Mo5Ru (C2/m) by r2SCAN → density 10.38 g/cm³, mean distance to the nearest neighbour 2.643 Å, lattice constant a 9.346 Å, lattice constant b 2.735 Å, lattice constant c 8.300 Å, β of the conventional cell 118.8 °